DFT results

## nitrogen vacancy with an added fluorine atom near the interface of HfO2 deposited on GaN(0001), 1.5 Å deep in GaN, interface 1, Ga-face (0001) GaN/HfO2
r²SCAN results
remark: one site in one model; a metastable level in HSE06; includes a wider rearrangement of the stack; the same calculation in HSE06 missed its lab check
trap energy ET − EV for the +2/+1 transition, with respect to the GaN valence band: 2.28 eV

## near-interface V_N, SiO2 on the polar faces of GaN, 5.9 Å deep in GaN, interface 2, N-face (000-1) GaN/SiO2
r²SCAN results
remark: one site in one model; one charge is only metastable; an unsure charge correction; the same calculation in HSE06 missed its lab check
trap energy ET − EV for the +3/+2 transition, with respect to the GaN valence band: -0.01 eV
trap energy ET − EV for the +3/+1 transition, with respect to the GaN valence band: -0.06 eV

## Ga DB (N_3 back-bonds) with added H, Si3N4 on polar GaN, near-interface, 0.6 Å deep in GaN, interface 1, Ga-face (0001) GaN/Si3N4
HSE06 results
remark: one site in one model; a lower structure may be missing; the passivant doesn't stay bonded at the defect; a form with H as a separate proton is probably lower; the defect moves or rebonds away from this site; this method missed its lab check
trap energy ET − EV for the 0/-2 transition, with respect to the GaN valence band: 3.16 eV

## missing O atom near the interface of an Al2SiO5 film on GaN(0001), at 1.5 Å from interface 2 into amorphous Al2SiO5 (GaN (000-1), N face, against Al2SiO5), site bonded to 2 Al plus 1 Si
HISS results
remark: one site in one model; the defect moves or rebonds away from this site; its rebonding leaves an atom further out short of a bond; a lower structure may be missing; the same calculation in HSE06 missed its lab check
trap energy ET − EV for the +2/0 transition, with respect to the GaN valence band: 3.79 eV